Simulation summary

Calculations on NaZn2BO3F2 in C2 (at 5 GPa) with r²SCAN (remark: doubtful) yield a relative enthalpy ΔH vs. the R32 polymorph of -83.26 meV/atom.